Calculated properties

Task: estimate the r2SCAN+SOC result for Sc5Sb4S (I4/mmm) (remark: doubtful: it includes the strain energy of another functional's geometry).
Answer: enthalpy of formation -1.29 eV/atom

Q: What does RPA@r2SCAN give for Pt3SSe2Te3 (P3m1)?
A: The enthalpy of formation is -0.36 eV/atom.

Task: estimate the LDA result for BaAuGa2 (Cmcm) (remark: doubtful: it includes the strain energy of another functional's geometry).
Answer: enthalpy of formation -0.57 eV/atom

Task: estimate the LDA result for RhAg7 (Fm-3m) (remark: doubtful: it includes the strain energy of another functional's geometry).
Answer: enthalpy of formation 0.10 eV/atom

Q: What does SOGGA give for Mn2CoPb (F-43m)?
A: The enthalpy of formation is 0.44 eV/atom.

Q: What does LDA give for Au2Ga2S3Te (C2)?
A: The enthalpy of formation is -0.34 eV/atom.

Task: estimate the PET-OMat-S (machine-learned potential) result for MgSc5Cu3Ni3 (Imm2).
Answer: enthalpy of formation -0.36 eV/atom

Task: estimate the OFR2 result for Ti2MoNi (Fm-3m).
Answer: enthalpy of formation -0.29 eV/atom

Q: What does r2SCAN give for W2Mo3Ni (Cm)?
A: The enthalpy of formation is 0.31 eV/atom.

Task: estimate the MACE-MPA-0 (machine-learned potential) result for RuCo6Ag3 (P3m1).
Answer: enthalpy of formation 0.26 eV/atom

Q: What does vdW-DF-cx give for LaLu2O4 (Cmcm) (remark: doubtful: it includes the strain energy of another functional's geometry)?
A: The enthalpy of formation is -3.51 eV/atom.

Q: What does r2SCAN+SOC give for Sr2Pt3LiSb4 (P-4m2)?
A: The enthalpy of formation is -0.86 eV/atom.

Q: What does HSE06 give for Cr4FeIr4 (Imm2)?
A: The enthalpy of formation is 0.69 eV/atom.

Task: estimate the vdW-DF2 result for Tl3SeO4F (I4/mcm) (remark: doubtful: it includes the strain energy of another functional's geometry).
Answer: enthalpy of formation -1.16 eV/atom

Q: What does r2SCAN give for SrMn3O4 (P4/mmm)?
A: The enthalpy of formation is -2.06 eV/atom.

Task: estimate the PET-OMat-S (machine-learned potential) result for V2Al (Fmmm).
Answer: enthalpy of formation -0.14 eV/atom